Calculated properties

GGA-PBEsol run on hydroxylated alpha-Al2O3 (0001) carrying 15.3 × 10¹⁴ bridging OH/cm², band of the bend of OH bonded to two Al (the 2nd highest in wavenumber of 3 such; one mode per cell) at the reacting site before the step O-H* + MoF6 → O-MoF5* + HF, lateral cell size 1.4 nm² (remark: not checked against measurements; less sure, as it couples to atoms that were held; rough, from few k-points) finished: infrared intensity (per cell, summed over both in-plane directions) = 22 km/mol
transition-state theory on optB88-vdW//r2SCAN+rVV10 run on amorphous Si3N4 with 4.3 NH2 and 4.3 NH per nm², reaction [C2H3O2]* + Hf(NO3)4 → NO3* + [C2H3O2]Hf(NO3)3 at a full inhibitor layer of acetic acid (bound by AcOH + NH2* → C2H3O2* + NH3; 4.3 per nm²), 1.16 nm² cell, gas at 10 Pa (remark: not checked against measurements; from a constrained structure, not a true saddle; its edge-sharing tetrahedra may be unusually reactive; one patch of a glass that a learned potential made; the slab has a lower form; with estimated vibrations) finished: log10 of the net rate per site in s⁻¹, ignoring competing reactions (150 °C) = -19.8, log10 of the net rate per site in s⁻¹, ignoring competing reactions (250 °C) = -16.6, log10 of the net rate per site in s⁻¹, ignoring competing reactions (350 °C) = -14.5
ωB97M-V//ωB97X-D3(BJ) run on the gas-phase dissociative ionization e⁻ + CF3SH → CF2SH + F⁺ + 2 e⁻, parent molecule: trifluoromethanethiol (remark: not checked against measurements) finished: thermochemical threshold energy at 0 K = 22.65 eV
transition-state theory on optB88-vdW//r2SCAN+rVV10 run on Cu2O(100) slab with 5.6 bridge-bonded OH per nm² (native Cu oxide model), reaction [C2H3O2]* + HfCl4 → Cl* + [C2H3O2]HfCl3* at a full inhibitor layer of acetic acid (bound by AcOH + OH* → C2H3O2* + H2O; 5.6 per nm²), less one molecule per cell,, supercell area 1.43 nm², p_gas = 10 Pa (remark: not checked against measurements; the product can fall back, so it assumes a further step that takes 1 s; with estimated vibrations) finished: log10 of the net rate per site in s⁻¹, ignoring competing reactions (150 °C) = -5.4, log10 of the net rate per site in s⁻¹, ignoring competing reactions (250 °C) = -4.4, log10 of the net rate per site in s⁻¹, ignoring competing reactions (350 °C) = -4.0
r2SCAN molecular dynamics run on bare Si(100)-p(2×2) surface with asymmetric dimers, one impact of a neutral 50 eV Ar atom, incident at 55° from the normal, on a line that passes 0.80 Å from Si at the top and 1.31 Å from Si 1.4 Å below the top, slab at 0 K (remark: not checked against measurements; one trajectory, not a mean) finished: number of the slab's bonds left broken (between the atoms that remain, after relaxing) = 8, number of new bonds in the slab (between the atoms that remain, after relaxing) = 14
HSE06 on r2SCAN geometries run on In-Ga-O in the amorphous phase (In:Ga at. ratio 3:1), In atom (neighbours O at 2.10, 2.15, 2.15 and 2.21 Å; nearest metal In at 2.90 Å; 4.79 Å from the defect) with the most spin in its sphere at an O vacancy holding one H (charge 0; as H on metal; the missing O was bonded to 2 In and 2 Ga; nearest metals Ga at 2.0 Å, In at 2.3 Å, Ga at 2.4 Å, In at 2.4 Å and Ga at 3.4 Å) (remark: not checked against measurements; a learned potential made the glass; it may ionize in a larger cell; this method's Ga and In couplings were 30 to 70% too small in two measured radicals; the isotropic part lacks core polarization; this form is never the stable one in HSE06) finished: isotropic ¹¹⁵In hyperfine coupling = 3980 MHz, principal ¹¹⁵In hyperfine value (smallest in size) = 3878 MHz, principal ¹¹⁵In hyperfine value (middle in size) = 3880 MHz, principal ¹¹⁵In hyperfine value (largest in size) = 4183 MHz
HSE run on alpha-quartz SiO2 (No. 154), complex of a missing oxygen atom and tin replacing silicon, charge -1, spin 1/2, about C1 symmetry, nucleus: O with 2 Si at 1.61 to 1.64 Å, 3.66 Å from the atom with the most spin finished: isotropic ¹⁷O hyperfine coupling a = -26.1 MHz, axial ¹⁷O hyperfine coupling b (A∥ = a + 2b) = -3.25 MHz, quadrupole coupling eQVzz/h of ¹⁷O = -5.18 MHz, field-gradient asymmetry η = 0.27, net spin on the atom (in its Voronoi cell) = 0.019 electrons, net s spin on the atom (in its PAW sphere) = 0.003 electrons
r2SCAN+rVV10 run on hydroxylated monoclinic HfO2(001) with 7.6 bridging OH/nm², reaction O-Hf(NEtMe)3* + H2O → O-Hf(NEtMe)2(OH)* + HNEtMe (co-reactant's ligand exchange; following O-H* + Hf(NEtMe)4 → O-Hf(NEtMe)3* + HNEtMe; the grafted Hf is bonded to two O and one OH of the surface), 1.06 nm² slab cell finished: H-N distance at the transition state (a bond that the reaction forms) = 1.52 Å, Hf-O distance at the transition state (a bond that the reaction forms) = 2.26 Å, O-H distance at the transition state (a bond that the reaction breaks) = 1.08 Å, Hf-N distance at the transition state (a bond that the reaction breaks) = 2.24 Å, lower bound on the transition state's imaginary frequency = 272 cm-1
binary-encounter-Bethe (BEB) theory on Hartree-Fock orbitals with an ωB97M-V threshold run on gaseous Si(nPr)(OMe)2, name: dimethoxo(propyl)silicon (remark: not checked against measurements) finished: total electron-impact ionization cross section at 8 eV = 0.165 Å², total electron-impact ionization cross section at 10 eV = 0.495 Å², total electron-impact ionization cross section at 12 eV = 0.792 Å², total electron-impact ionization cross section at 15 eV = 2.21 Å², total electron-impact ionization cross section at 20 eV = 6.05 Å², total electron-impact ionization cross section at 30 eV = 12.3 Å²
PBEsol + dilute-defect thermodynamics with r2SCAN vibrations run on Al2Ca (Fd-3m), interstitial Al, Al-Al dumbbell on Al's site, lowest such form found (remark: not checked against measurements) finished: log10 of the equilibrium concentration per lattice site at 400 °C (stoichiometric crystal) = -19.9, log10 of the equilibrium concentration per lattice site at 400 °C (0.2 at.% excess Al) = -17.7, log10 of the equilibrium concentration per lattice site at 400 °C (0.2 at.% excess Ca) = -22.2
GGA-PBEsol run on wurtzite-type AlN containing Zr at 6.25% of cation sites and charge-balancing cation vacancies at 2.08% of cation sites, stress-free, one Al44Zr3N48 SQS, homogeneous ferroelectric reversal along the path through the layered-hexagonal nonpolar reference (remark: not checked against measurements) finished: switching barrier = 131.4 meV per formula unit, energy of the reversed state relative to the start, with the dopants left in place = 0.2 meV per formula unit, spontaneous polarization (half the charge switched along c) = 124.2 μC/cm²
LDA run on rutile phase of TiO2, film orientation: (111), biaxial strain: +1%, SG: C2/c, axes: ideal rutile cell, a ≤ b, T: 0 K, single domain, constant strain (remark: the same calculation in r2SCAN+rVV10 missed its lab check; its symmetry isn't settled; undoped rutile TiO2 comes out much too soft) finished: lowest principal static permittivity = 201, middle principal static permittivity = 264, highest principal static permittivity = 570
r2SCAN on HSE06 geometries run on monoclinic Ga2O3, complex of a missing gallium atom and titanium replacing gallium, charge 0, spin 1, on the Ga site with 4 O at a mean 1.84 Å and the Ga site with 4 O at a mean 1.84 Å, about C2h symmetry, nucleus: O with 2 Ga at 1.98 Å, with the most spin, mean of 2 alike finished: quadrupole coupling eQVzz/h of ¹⁷O = -14.1 MHz, net spin on the atom (in its Voronoi cell) = 0.901 electrons
HSE06 on r2SCAN+rVV10 geometries run on SnS-structured monolayer GeS, polar input structure, geometry optimized (remark: not checked against measurements) finished: valence band maximum relative to the vacuum above (at Γ) = -5.551 eV, conduction band minimum relative to the vacuum above (at 0.78 of the way from Γ to Y) = -3.148 eV
ωB97X-D3(BJ) run on gaseous SCl2, name: sulfur dichloride finished: Hirshfeld charge on the S atom = 0.08 e, Hirshfeld charge on each Cl atom = -0.04 e
LAK on r2SCAN geometries run on a-InGaZnO4 cooled at a rate of 3 × 10¹² K/s, O atom (bonded to 1 In, 1 Ga and 1 Zn at 1.86 to 2.05 Å), pristine, quenched model 5 (remark: such values missed their lab check; a learned potential made the glass) finished: quadrupole coupling C_Q of ¹⁷O = 4.44 MHz
optB88-vdW//rev-vdW-DF2 run on fluorite-type ScH2 (Fm-3m) (remark: not checked against measurements) finished: formation energy = -0.74 eV/atom; vs expt.: formation enthalpy = -200 kJ/mol
HSE06 ΔSCF on r2SCAN+rVV10 geometries run on hydroxylated wurtzite ZnO(0001), with 5.6 bridging OH per nm², surface Zn atom (bonded to 4 O; 1.3 Å below the adsorbate-free surface's top heavy atom) beside the adsorbed product of the step OH* + CF3COOH → O2CCF3* + H2O, coverage 0.92 per nm² (remark: its lab check passed, but had no case like this; the slab has an unscreened polarization field; the slab's own field lowers the top's lines by roughly 0.2 eV against the substrate's; the product may have lower forms) finished: core-level Zn 2p3/2 binding-energy shift (relative to the substrate's own line) = 0.74 eV
r²SCAN run on Cu (Fm-3m), B-Cl pair (interstitial B and Cl on Cu's site), 108-site supercell, 3.97 Å apart, sharing 1 host neighbour, B beside 6 Cu finished: change in the relaxation volume on pairing = 0.2 Å³, largest displacement of a host atom = 0.18 Å, Bader charge of B = -0.25 e, shortest B-Cu distance = 1.93 Å, Bader charge of Cl = -0.61 e, shortest Cl-Cu distance = 2.46 Å
optB88-vdW//rev-vdW-DF2 run on Rh(211): CCCC* → 2 C2* (remark: not checked against measurements) finished: reaction energy (each species adsorbed separately) = -0.75 eV
ωB97M-V/SMD//B3LYP-D4 run on wet-etch step in which aqueous F⁻ with NH4⁺ cleaves the Si-Si bond of Si(SiH3)2(OH)-SiH3 (cluster model of Si), 3 extra explicit H2O, [preassociated etchant] = 1 M, associative mechanism (remark: this method missed its lab check) finished: Gibbs energy of the reactant complex relative to the separated reactants (25 °C) = 19.6 kJ/mol, Gibbs energy of the first transition state relative to the separated reactants (Si-F forms, 25 °C) = 47.8 kJ/mol, Gibbs energy of the first intermediate relative to the separated reactants (adduct, 25 °C) = 34.8 kJ/mol, Gibbs energy of the second intermediate relative to the separated reactants (with the bond broken and a new group on the center, 25 °C) = 63.7 kJ/mol, Gibbs energy of the product complex relative to the separated reactants (25 °C) = -64.4 kJ/mol
RPBE run on GaAs (No. 216), ordered substitutional alloy with Sb occupying 1/4 of the As sites, P-43m Ga4As3Sb cell, zero net charge, [111] tensile loading, transverse and shear stresses relaxed (remark: not checked against measurements; earlier instabilities weren't tested) finished: ideal tensile strength (first peak of the true stress) = 8.49 GPa, engineering tensile strain at the peak stress = 13.5 %, change in the ideal tensile strength from the pure host's = -11.3 %
HSE run on 4H-SiC, silicon interstitial, overall spin moment 1 μB when the defect charge is +3, 0 μB when it is +2 (remark: one charge is never the lowest (negative U)) finished: transition level above valence band (+3/+2) = 0.87 eV, transition level below conduction band (+3/+2) = 2.27 eV
r²SCAN run on amorphous phase of In-Ga-Zn-O with 1:4:1 cation stoichiometry, In atom (neighbours O at 2.01, 2.04, 2.16, 2.17 and 2.38 Å; nearest metal Ga at 3.00 Å; 2.17 Å from the defect) at an O vacancy (charge +1; the missing O was bonded to 1 In and 2 Ga; nearest metals Ga at 1.8 Å, Ga at 1.9 Å, In at 2.2 Å, Ga at 3.0 Å and Ga at 3.2 Å) (remark: a learned potential made the glass; this form is never the stable one in HSE06) finished: net s spin on the atom (in its PAW sphere) = 0.005 electrons, net p spin on the atom (in its PAW sphere) = 0.004 electrons, net d spin on the atom (in its PAW sphere) = 0.004 electrons
ωB97M-V//ωB97X-D3(BJ) run on the gas-phase dissociative ionization e⁻ + TiCl4 → TiCl3 + Cl⁺ + 2 e⁻ (remark: not checked against measurements) finished: thermochemical threshold energy at 0 K = 16.60 eV
ωB97M-V//ωB97X-D3(BJ) run on gas-phase dissociation SiMeCl3 → SiMeCl2 + Cl (remark: not checked against measurements) finished: bond dissociation energy at 0 K = 4.88 eV
scalar-relativistic LDA run on an isolated pair of neutral N and Ar atoms, lowest electronic state found, head-on collision, by centre-of-mass energy (remark: not checked against measurements) finished: distance of closest approach (at 1000 eV) = 0.328 Å, distance of closest approach (at 3000 eV) = 0.1975 Å
ωB97M-V/SMD//B3LYP-D4 run on HF-induced Si–Si bond breaking in water at a Si(OH)F-Si edge position of the H-passivated Si10 cage mimicking Si(100), 3 additional explicit H₂O, etchant at 1 mol L⁻¹, associative reaction path (remark: this method missed its lab check) finished: electronic energy of the product complex relative to the separated reactants = -136.1 kJ/mol
ωB97M-V//ωB97X-D3(BJ) run on dissociative electron ionisation of an isolated SiF(NH3) molecule into Si(NH3)⁺, atomic fluorine and 2 outgoing electrons (remark: not checked against measurements) finished: thermochemical threshold energy at 0 K = 12.24 eV
r2SCAN+rVV10 with PBEsol's Born charges and ε∞ run on rutile TiO2 with 1 Ga for Ti and 1 Ta for Ti in 8 formula units, lowest arrangement found, stress-free, space group Cm, the ideal rutile cell's axes a ≤ b, single domain at 0 K and fixed strain (remark: this method missed its lab check; the cell is polar, so this may be a frozen ferroelectric's response; undoped rutile TiO2 comes out much too soft) finished: mean static permittivity = 130, static permittivity along a = 144, static permittivity along b = 144, static permittivity along c = 102
HSE run on antiferrodistortive SrTiO3, aluminum replacing titanium, charge +1, spin 1, about C1 symmetry, nucleus: Ti with 6 O at 1.84 to 2.14 Å, 2.14 Å from the atom with the most spin, mean of 2 alike (remark: some of the distortion may be the host's own) finished: net p spin on the atom (in its PAW sphere) = -0.003 electrons, net d spin on the atom (in its PAW sphere) = -0.018 electrons
HSE run on diamond-cubic Ge (No. 227), substitutional manganese atom, global-minimum configuration found for each charge state finished: isotropic principal value of the elastic dipole (positive if it expands the crystal) (charge -2, Fermi level at the valence band top) = 4.2 eV